{"formula": "zincblende GaN with 8.33% La cation substitution", "case": "stress-free, one quasi-random Ga44La4N48 cell", "xc": "r²SCAN", "remark": "not checked against measurements", "cell length a [angstrom]": 4.586}
{"formula": "Ca + Bi system (two neutral atoms in free space)", "case": "lowest electronic state found", "xc": "scalar-relativistic r²SCAN", "highest occupied molecular orbital energy at a separation of 1.3 Å [eV]": -2.66, "highest occupied molecular orbital energy at a separation of 1.4 Å [eV]": -3.63, "highest occupied molecular orbital energy at a separation of 1.5 Å [eV]": -3.61, "highest occupied molecular orbital energy at a separation of 1.6 Å [eV]": -3.61, "highest occupied molecular orbital energy at a separation of 1.8 Å [eV]": -3.70, "highest occupied molecular orbital energy at a separation of 2 Å [eV]": -3.97}
{"formula": "the gas-phase dissociative ionization e⁻ + AlCl2(Me-amd) → AlCl2 + Me-amd⁺ (rearranged) + 2 e⁻", "case": "Me-amd: N,N'-dimethylacetamidinato", "xc": "r²SCAN-D4//ωB97X-D3(BJ)", "remark": "not checked against measurements", "thermochemical threshold E_th(0 K) [eV]": 13.31}
{"formula": "Ta(CO)₄* dissociation into Ta(CO)₃* + CO* on the nitrogen-terminated (10-11) surface of ε-TaN", "xc": "harmonic transition-state theory on r²SCAN+rVV10//rev-vdW-DF2", "remark": "the same calculation in rev-vdW-DF2 missed its lab check on barriers", "log10 of the forward rate coefficient in s⁻¹ at 200 °C": 8.2, "log10 of the forward rate coefficient in s⁻¹ at 300 °C": 8.9, "log10 of the forward rate coefficient in s⁻¹ at 400 °C": 9.4, "log10 of the reverse rate constant in s⁻¹ at 300 °C, per site at unit coverages": 3.9}
{"formula": "orthorhombic disilicon dinitride oxide", "sg": "Cmc2₁", "case": "pair made of a fluorine atom occupying an oxygen lattice site and a silicon vacancy, charge -3, C1 symmetry", "xc": "HSE06 at r²SCAN's lattice", "fluorine–silicon bond distance in the defect center [angstrom]": 1.572}
{"formula": "rutile TiO2 with 1 Mg for Ti and 1 W for Ti in 8 formula units", "case": "lowest arrangement found, stress-free, space group P1, the ideal rutile cell's axes a ≤ b, single domain at 0 K and fixed strain", "xc": "LDA", "remark": "the same calculation in r2SCAN+rVV10 missed its lab check; a very soft mode makes the permittivity uncertain along one axis; the cell is polar, so this may be a frozen ferroelectric's response; undoped rutile TiO2 comes out much too soft", "average static dielectric constant": 234, "a-axis static dielectric constant": 282, "static ε_r along b": 338, "static dielectric constant along c": 81.4}
{"formula": "MnP-type NiSi(010) with one adsorbed Al atom per cell", "case": "114 Å² surface cell", "xc": "PBEsol + Boltzmann transport", "remark": "the same calculation in r2SCAN missed its lab check on pure metals", "complement of the specularity parameter, 1 - p (0 for specular scattering)": 0.731, "resistivity size-effect coefficient per surface, Δρ × t, thick-film limit, average over current directions [μΩ cm nm]": 15.90, "Δρ·d per surface, thick-film limit, I ∥ [100] [μΩ cm nm]": 12.41, "Δρ·d per surface, thick-film limit, I ∥ [001] [μΩ cm nm]": 19.39, "defect cross-section for diffuse scattering [Å²]": 38.5, "ρt (defective) − ρt (clean), scaled to an areal defect density of 1 nm⁻² [μΩ cm nm]": 8.36}
{"formula": "O interstitial in an Pt(111)-electroded amorphous ZrO₂ stack", "case": "1.1 Å from the electrode's outer plane at interface 1, 9.9×10¹³ per cm²", "xc": "HSE", "remark": "one site in one model; run without spin; only its sign was checked against measurements", "electron barrier shift (positive for an increase in effective work function) [eV]": 0.00}
{"formula": "isolated rhodium adatom at a B step on Rh(111)", "xc": "GGA-PBEsol", "remark": "the same calculation in r2SCAN+rVV10 missed its lab check on barriers", "upper-terrace diffusion barrier (hopping) [eV]": 0.198, "diffusion barrier for hopping along the lower step edge [eV]": 0.649, "activation energy for hopping down over the step edge, starting at the upper edge [eV]": 0.594, "Ehrlich–Schwoebel barrier for hopping (step-descent saddle energy minus terrace saddle energy) [eV]": 0.411, "activation energy for step descent via the exchange mechanism, starting at the upper edge [eV]": 0.299, "Ehrlich-Schwoebel (ES) barrier, exchange mechanism, as descent saddle minus terrace saddle [eV]": 0.116}
{"formula": "β-trisilicon tetranitride", "case": "pair made of a phosphorus atom occupying a silicon lattice site and a silicon vacancy, charge -3, Cs symmetry, atom: the defect's P, with 4 N as neighbours", "xc": "r²SCAN", "remark": "further local modes may be missing", "largest wavenumber from the one-atom partial Hessian (rest of the lattice frozen) [cm⁻¹]": 827, "ν̃_E (intermediate-stiffness axis, all other atoms fixed) [cm⁻¹]": 551, "lowest principal Einstein frequency of the atom with the rest of the lattice held fixed [cm⁻¹]": 477}
{"formula": "Fe on W's site beside a vacancy of S in free-standing monolayer 2H-WS2", "xc": "r²SCAN+rVV10", "remark": "not checked against measurements", "pair binding energy for neutral defects (positive means attraction) [eV]": 1.29}
{"formula": "adsorbate-free W(110)", "case": "surface W atom (bonded to 10 W, and to Cl of the adsorbate; level with the adsorbate-free surface's top heavy atom; one of 3 alike) beside adsorbed atomic Cl, coverage 0.88 per nm²", "xc": "RPBE ΔSCF on r²SCAN+rVV10 geometries", "remark": "its lab check passed, but had no case like this", "W 4f7/2 core-level binding energy (CLBE, Fermi-level reference, aligned to one measured peak) [eV]": 31.26, "W 4f7/2 binding energy shift relative to the substrate peak [eV]": -0.13}
{"formula": "amorphous InGaZnO4 of low density (5.24 g/cm³)", "case": "O atom (bonded to 1 In and 2 Ga at 1.79 to 2.26 Å), defect-free, quenched sample 3", "xc": "LAK on r²SCAN geometries", "remark": "such values missed their lab check; a learned potential made the glass", "oxygen-17 quadrupolar coupling C_Q [MHz]": -5.07}
{"formula": "gaseous SnMe(CF3)", "case": "name: methyl(trifluoromethyl)tin", "xc": "ωB97M-V//ωB97X-D3(BJ)", "ground state multiplicity M": 1}
{"formula": "magnesium monoxide", "case": "pair made of a nitrogen atom occupying an oxygen lattice site and an oxygen vacancy, in its lowest form at each charge", "xc": "DD-r²SCAN", "remark": "not checked against measurements", "lowest of the three principal elastic dipole components, charge -1, Fermi level pinned to the VBM (positive = lattice dilation) [eV]": 7.3, "intermediate principal component of the defect elastic dipole in charge state -1, Fermi energy at the valence-band maximum, positive for a defect that expands the host [eV]": 7.9, "largest principal value of the elastic dipole tensor in charge state -1 with the Fermi level at the VBM (positive for lattice expansion) [eV]": 8.1}
{"formula": "amorphous Al₂O₃ film surface with an areal OH density of 7.2/nm²", "case": "reaction OH* + PhCOOH → C7H5O2* + H2O (PhCOOH = benzoic acid), 1.11 nm² cell", "xc": "ωB97M-V//r²SCAN+rVV10", "remark": "not checked against measurements; one patch of a glass that a learned potential made; the slab has a lower form", "energy of the adsorbed products relative to the separated reactants [eV]": -1.21}